Calculated properties

Formula & Space group & Case & Functional & Surface energy [J/m2] \\
\hline
O₅RbTl₃ & #62 & (0 0 1) surface & r2SCAN & 0.65 \\